Computed values

We ran PET-MAD-S 1.6 (machine-learned potential) on SnPb4Se5S in #12 (remark: doubtful: the cell and its end members may not have kept one structure) and found that its mixing energy relative to Sn5Se5S and Pb5Se5S in the C2/m structure is 0.336 meV per atom.